At the DFT (PBE) level, La2VAlO6 (P4/mmm) shows a ΔE<sub>f</sub> of -3.10 eV per atom.
According to DFT (PBE), Hf<sub>5</sub>C<sub>2</sub>N<sub>3</sub> (R-3m, no. 166) ((0001) biaxial strain, ε<sub>∥</sub> = +2.4%, ε<sub>⊥</sub> = 0) has an average nearest-neighbor distance ⟨d<sub>NN</sub>⟩ of 2.311 Å, a shortest Hf nearest-neighbour distance of 2.295 Å and a longest Hf bond length in the first coordination shell of 2.370 Å.
According to PET-OMat-S (machine-learned potential), GeSc2S4 (I-4m2) has a lowest optical-branch frequency at the BZ center (negative for an imaginary mode) of -31.69 1/cm.
According to MACE-MPA-0 (machine-learned potential), In4Ga3BN8 (Pm) has a ΔE<sub>f</sub> of -0.13 eV per atom.
At the DFT-LDA level, BiCoO<sub>3</sub> (bismuth cobalt oxide) (R3c, no. 161) (+2% isotropic strain within the (0001) plane) shows an energy relative to the unstrained structure of 9.123 meV/atom and an average in-plane stress (σ<sub>xx</sub> + σ<sub>yy</sub>)/2 (tensile > 0) of 6.715 GPa.
At the DFT (PBEsol) level, Bi<sub>2</sub>TiCoO<sub>6</sub> (bismuth titanium cobalt oxide) (Fm-3m, no. 225) shows a density of states within about 0.2 eV of the Fermi energy of 0.349 states/eV per atom, a spin polarization near the Fermi level of 45.13 % and a maximum spin magnetic moment on a single atom of 0.436 Bohr magnetons.
At the DFT-LDA level, TaVS5 (Pm) (at 6 GPa) shows a cell volume per atom of 16.9 Å3/atom.
At the rev-vdW-DF2 level, HfTiS4 (P2/m) (+2.25% shear strain between [010] and [001]) shows an energy relative to the unstrained structure of 2.000 meV/atom and a shearing stress of 1.416 GPa.
At the r2SCAN meta-GGA level, NbMoGe<sub>2</sub>Si<sub>2</sub> (Pm, no. 6) shows a density of states within about 0.4 eV of the Fermi energy of 0.308 states/eV per atom.
According to DFT-LDA, Si<sub>2</sub>CGe (Cm, no. 8) (-1.5% isotropic strain within the (001) plane) has a computed electronic band gap of 0.00 eV.
At the DFT-LDA level, Ru3Cu4Al3 (Pm) shows a density of states within about 0.2 eV of the Fermi energy of 0.491 states/eV per atom.
At the HSE06@PBE level, CaLaAlO<sub>4</sub> (calcium lanthanum aluminum oxide) (I4mm, no. 107) shows a computed lowest direct band-gap energy E<sub>dir</sub> of 5.357 eV.
At the DFT (PBE) level, intermetallic MgNiZn (Imma, no. 74) (at p = 3 GPa) shows a density of states within about 0.2 eV of the Fermi energy of 0.429 states/eV per atom.
At the PET-OMat-S (machine-learned potential) level, MnVAs2 (P-3m1) shows a cell volume per atom of 15.9 Å3/atom.
At the MACE-MPA-0 (machine-learned potential) level, intermetallic ZrVMn (Imma, no. 74) shows a ΔE<sub>f</sub> of -0.21 eV per atom.
According to PET-OMAD-S (machine-learned potential), In<sub>2</sub>PbP<sub>2</sub> (indium lead phosphide) (Cmcm, no. 63) has a ΔE<sub>f</sub> of 0.02 eV per atom.
According to DFT (PBE), MgCdZnTe<sub>3</sub> (magnesium cadmium zinc telluride) (P3m1, no. 156) (+1% isotropic strain within the (0001) plane) has a lowest optical-branch frequency at the BZ center (negative for an imaginary mode) of 29.34 1/cm.
At the DFT-LDA level, ZrPCl (P3m1, no. 156) (remark: without LO-TO splitting) shows a highest phonon wavenumber at q = 0 (without LO–TO splitting) of 366 1/cm.
At the r2SCAN+rVV10 level, a 2D form of WTe<sub>2</sub> (tungsten telluride) shows an average two-dimensional elastic modulus E<sub>2D</sub> of 95.27 N/m.
At the PBE+D3(BJ) level, SbNbP2Cl2 (P-6m2) (at 2 GPa) shows a volumetric change of -5.346 %.
At the DFT-LDA level, MgTeO<sub>4</sub> (Cmcm, no. 63) (remark: doubtful) shows a reciprocal of the direction-averaged inverse hole effective mass of 2.573 m_0.
According to LAK, FeTe (iron telluride) (P6<sub>3</sub>/mmc, no. 194) has a ΔE<sub>f</sub> of 0.22 eV per atom.
At the DFT-LDA level, Pb<sub>2</sub>NbZrO<sub>6</sub> (lead niobium zirconium oxide) (P4/mmm, no. 123) (remark: doubtful: it includes the strain energy of another functional's geometry) shows a ΔE<sub>f</sub> of -2.50 eV per atom.
According to r2SCAN meta-GGA, Ta4WVC6 (P3m1) (-3.6% biaxial strain in the (0001) plane) has a density of states within about 0.4 eV of the Fermi energy of 0.353 states/eV per atom.